DFT results

compound, space group, theory, total DOS at the Fermi energy calculated with SOC [per eV per atom]
Ca2InPt2Sn3, #8, r2SCAN, 0.31